{"compound": "O vacancy with added NH near the interface of amorphous HfO2 on amorphous In2O3", "system": "within non-crystalline In2O3, 0.6 Å from interface no. 1", "method": "TASK", "remark": "one site in one model; shallow levels aren't counted; the passivant doesn't stay bonded at the defect; includes a wider rearrangement of the stack", "most stable defect charge state with the Fermi energy at the amorphous In2O3 valence-band edge [e]": 4, "equilibrium defect charge in the n-type limit, E_F = E_C of amorphous In2O3 [e]": 0.00}